First-principles data

At the HSE06 level, Hg2CdTe2S (Cmc21) shows a calculated least direct gap of 0.66 eV.